Simulation summary

RPBE gives an individual C atom on the (110) surface of Ag (remark: not checked against measurements; the adatom is metastable, as it's lower once it enters or rearranges the surface) an Ead, free-atom reference (negative for exothermic adsorption) of -3.290 eV.
ωB97X-D3(BJ) predicts that the gas-phase protolysis Ru(CH3)Cp(CO)2 + CH3CH2OH → Ru(CH3CH2O)Cp(CO)2 + CH4 has a new Ru–O bond length in the first product of 2.01 Å, a Mayer bond order of the first product's new ruthenium–oxygen bond of 0.76, a charge on Ru in the first product from Hirshfeld population analysis of 0.39 e, a length of the new hydrogen–carbon bond in the second reaction product of 1.10 Å and a MBO of the newly formed H–C bond in product 2 of 1.00.
r²SCAN+rVV10 predicts that Ca-substituted Pbca Hf0.5Zr0.5O2 (antipolar orthorhombic), Ca/(all cations) = 6.25%, compensating O vacancy site fraction = 3.12% (epitaxial constraint: polar phase (111), biaxial strain 0%, orientation of lowest energy for this phase, 1 SQS, Hf15Zr15Ca2O62) has a cell volume divided by the number of cation sites of 33.72 Å3 and an average in-plane stress (positive = tensile, negative = compressive) of 0.9 GPa.
HISS predicts that substitutional chlorine on the carbon site in zinc-blende SiC (μ_tot(q = +3) = 0 μB, μ_tot(q = +2) = 1 μB) (remark: such values missed their lab check) has a ΔE_rel at q = +3, initial geometry q = +2 of 0.14 eV, a Huang–Rhys factor in charge state +3, starting from the geometry of charge state +2 of 1.5, an effective phonon energy ħΩ in charge state +3, along the +3/+2 configuration coordinate of 73 meV, a ΔE_rel at q = +2, initial geometry q = +3 of 0.13 eV, a Huang–Rhys factor in charge state +2, starting from the geometry of charge state +3 of 1.4 and an effective phonon energy ħΩ in charge state +2, along the +3/+2 configuration coordinate of 71 meV.